Calculated properties

1. SrTe2O6 (space group R3): DFT (LDA) calculated VBM–CBM gap 3.26 eV